{"formula": "B24C3O2", "sg": "Cm", "xc": "r²SCAN+rVV10", "energy relative to competing phases [meV atom⁻¹]": 7, "energy of cohesion [eV per atom]": 6.64}
{"formula": "NASICON-type lithium titanium phosphate(10-14)", "xc": "DFT-r2SCAN", "surface energy γ [J m⁻²]": 0.80}
{"formula": "manganese sulfide(0001)", "sg": "R-3m", "xc": "r²SCAN+rVV10", "surface energy γ [J m⁻²]": 0.15}
{"formula": "Mg2CdBi2", "sg": "P-4m2", "xc": "DFT-r2SCAN", "total magnetic moment per atom [μ_B/atom]": 0.00}
{"formula": "MgTaSbO6", "sg": "Pbcn", "xc": "r²SCAN+rVV10", "calculated min. direct gap [eV]": 3.55}
{"formula": "Eu2Y2Se5", "sg": "P2_1/c", "xc": "DFT-r2SCAN", "formation energy per atom [eV per atom]": -2.26}
{"formula": "BiNbSe4", "sg": "P6_3/mmc", "xc": "r²SCAN+rVV10", "remark": "the magnetic order is undecided", "largest atomic magnetic moment [μ_B]": 0.58, "volume magnetization μ0M [T]": 0.00, "magnitude of the spin polarisation P at the Fermi energy [%]": 0.00, "energy gain of the FM state over the most stable alternative spin configuration [meV per magnetic atom]": -1}
{"formula": "Li2WTcO6", "sg": "R3", "xc": "r²SCAN+U", "bulk elastic modulus [GPa]": 153}
{"formula": "Sc2SbTe5", "sg": "C2/m", "xc": "r²SCAN+rVV10", "calculated density [g/cm3]": 5.57, "energy relative to competing phases [meV atom⁻¹]": 38, "energy of cohesion [eV per atom]": 3.87}
{"formula": "Cu2RhIrRe2S8(101)", "sg": "I-42m", "xc": "DFT-r2SCAN", "remark": "may be polar", "surface energy γ [J m⁻²]": 1.00}
{"formula": "Fe4Ni2Pt", "sg": "C2/m", "xc": "DFT-r2SCAN", "volume [A^3/atom]": 12.2}
{"formula": "Y2Mg2RuIr4Zn3", "sg": "Pm", "xc": "DFT-r2SCAN", "remark": "the magnetic order is undecided", "largest atomic magnetic moment [μ_B]": 0.61, "volume magnetization μ0M [T]": 0.00, "magnitude of the spin polarisation P at the Fermi energy [%]": 0.00, "energy gain of the FM state over the most stable alternative spin configuration [meV per magnetic atom]": -3}
{"formula": "zinc aluminum selenide", "sg": "P-42m", "xc": "DFT-r2SCAN", "calculated density [g/cm3]": 4.08, "energy relative to competing phases [meV atom⁻¹]": 274, "energy of cohesion [eV per atom]": 3.40, "DOS at the Fermi level [per eV per atom]": 0.04, "measured": "ZnAl2Se4 (chalcopyrite type, I-4): density 4.37 g/cm³"}
{"formula": "Sr2LaSbO6", "sg": "P21/c", "xc": "the RPA on formation and cohesion (on r²SCAN's orbitals)", "RPA-calculated E_form [eV per atom]": -2.85}
{"formula": "Au3BO4", "sg": "C2", "xc": "AFQMC on cohesion (with the RPA's size correction)", "AFQMC cohesive energy [eV per atom]": 4.11, "proportion of the cohesion energy arising from correlation effects [%]": 53}
{"formula": "Ru2IrO5", "sg": "Pm", "xc": "DFT-r2SCAN", "volume [A^3/atom]": 10.8}
{"formula": "HfTa2N4H2", "sg": "P-3m1", "xc": "DFT-r2SCAN", "bulk elastic modulus [GPa]": 102}
{"formula": "SrBi2NiSe5", "sg": "P3", "xc": "DFT-r2SCAN", "formation energy per atom [eV per atom]": -0.77}
{"formula": "MgB2O4", "sg": "C2/c", "xc": "G₀W₀@r²SCAN", "calculated difference between the direct and fundamental G0W0 band gaps without excitonic effects [eV]": 0.25}
{"formula": "RhC2O5", "sg": "Pca21", "xc": "HSE06+D3", "formation energy per atom [eV per atom]": -1.08}
{"formula": "CdHf2O5", "sg": "Cmcm", "xc": "DFT-r2SCAN", "calculated density [g/cm3]": 7.95, "energy relative to competing phases [meV atom⁻¹]": 51, "energy of cohesion [eV per atom]": 6.61}
{"formula": "Rb3SmSb2", "sg": "Ia-3", "xc": "DFT-HSE06", "remark": "4f levels left out", "calculated bandgap energy [eV]": 1.75}
{"formula": "Ba4C3O2", "sg": "P-1", "xc": "the learned potential PET-MAD, at its own relaxed structure and not DFT's", "MLIP-relaxed volume [A^3/atom]": 21.62, "formation energy ΔEf with structures relaxed and evaluated by a machine-learned interatomic potential [eV per atom]": -1.274, "energy relative to competing phases from a machine-learning potential at its own optimized geometries [meV atom⁻¹]": 61}
{"formula": "Li2SrCr2Se5", "sg": "P1", "xc": "DFT-r2SCAN", "calculated density [g/cm3]": 4.59, "energy relative to competing phases [meV atom⁻¹]": 38, "energy of cohesion [eV per atom]": 3.79}
{"formula": "Ir4B", "sg": "P21/m", "xc": "DFT-r2SCAN", "calculated density [g/cm3]": 19.75, "energy relative to competing phases [meV atom⁻¹]": 12, "energy of cohesion [eV per atom]": 7.05, "DOS at the Fermi level [per eV per atom]": 0.58}
{"formula": "Mn4Ni5Cu6Al", "sg": "P4/mmm", "xc": "DFT-r2SCAN", "total magnetic moment per atom [μ_B/atom]": 0.00}
{"formula": "Li2Mn3GeO6", "sg": "P-31m", "xc": "r²SCAN+U", "bulk elastic modulus [GPa]": 111}
{"formula": "CaCuVOF6", "sg": "Ima2", "xc": "DFT-r2SCAN", "calculated density [g/cm3]": 3.31, "energy relative to competing phases [meV atom⁻¹]": 76, "energy of cohesion [eV per atom]": 4.85, "DOS at the Fermi level [per eV per atom]": 0.13}
{"formula": "Mn2GeSe5", "sg": "P-3", "xc": "r²SCAN+rVV10", "volume [A^3/atom]": 22.1}
{"formula": "Mg3ZrO5", "sg": "C2/m", "xc": "DFT-r2SCAN", "calculated density [g/cm3]": 4.55, "energy relative to competing phases [meV atom⁻¹]": 52, "energy of cohesion [eV per atom]": 5.96}
{"formula": "CuBeGaSe3", "sg": "Cm", "xc": "DFT-r2SCAN", "bulk elastic modulus [GPa]": 72}
{"formula": "Ge2TeSe", "sg": "R-3m", "xc": "r²SCAN+rVV10", "formation energy per atom [eV per atom]": -0.08}